Computed values

Calculations on Bi2 Pb1 Sn1 in No. 160 (at p = 2 GPa) with revPBE+D3(BJ) (remark: doubtful: it relaxed to a cell whose proportions differ from the given one's by over 8%) yield a cell volume per atom of 30.2 A^3/atom.
With SevenNet-0 (machine-learned potential), we obtain for MgH4As2O8 in P-1 a cell volume per atom of 12.6 A^3/atom.